{"compound": "Ni2Al3", "space_group": "P-3m1", "system": "free-standing 0.46 nm diameter [2-1-10] nanowire, 5 atoms per repeat, as Al3Ni2, 300 K, current along the wire", "method": "r²SCAN", "remark": "not checked against measurements", "ballistic conductance at E − EF = -0.2 eV [G₀]": 2.97, "ballistic conductance at E − EF = -0.1 eV [G₀]": 2.99, "ballistic conductance at E − EF = +0.1 eV [G₀]": 3.00, "ballistic conductance at E − EF = +0.2 eV [G₀]": 3.18}
{"compound": "cubic Nb₃Al", "space_group": "Pm3̄n", "system": "isolated [110] nanowire with a diameter of 0.46 nm, made, longitudinal transport at 300 K, one 7-atom Al₂Nb₅ unit per period", "method": "r²SCAN", "remark": "not checked against measurements; magnetic here, unlike the bulk, perhaps spuriously", "ballistic conductance at E − EF = -0.2 eV [G₀]": 1.07, "ballistic conductance at E − EF = -0.1 eV [G₀]": 0.264, "ballistic conductance at E − EF = +0.1 eV [G₀]": 0.182, "ballistic conductance at E − EF = +0.2 eV [G₀]": 0.548}
{"compound": "TaSi2", "space_group": "P6222", "system": "free-standing 0.82 nm diameter [10-10] nanowire, 30 atoms per repeat, as Ta10Si20, 300 K, current along the wire", "method": "RPBE on rescaled r²SCAN geometries", "remark": "not checked against measurements", "ballistic conductance [G₀]": 2.77, "Sharvin conductance per unit area [×10¹⁵ S/m²]": 0.402, "per-area ballistic conductance ratio (G/A)/(G/A)_bulk": 1.14, "electrical conductivity normalized to the bulk value for the same constant relaxation time": 0.909}
{"compound": "tetragonal Al₃Hf", "space_group": "I4/mmm", "system": "isolated [100] nanowire with a diameter of 0.81 nm, made, D0_22, 12-atom repeat unit (Al₉Hf₃), T = 300 K, axial transport", "method": "r²SCAN", "remark": "not checked against measurements; magnetic here, unlike the bulk, perhaps spuriously; functionals differ widely on its moments; another spin state competes", "ballistic conductance [G₀]": 3.90, "Sharvin conductance per unit area [×10¹⁵ S/m²]": 0.581, "per-area ballistic conductance ratio (G/A)/(G/A)_bulk": 1.12, "electrical conductivity normalized to the bulk value for the same constant relaxation time": 0.768, "majority-spin ballistic conductance fraction G_maj/(G_maj + G_min) [%]": 36}